First-principles data

Calculations on amorphous Zr55Hf45 oxide with r²SCAN with HSE06's shift (remark: a learned potential made the glass) yield a calculated Tauc gap of 5.144 eV and a refractive index at 633 nm of 2.131.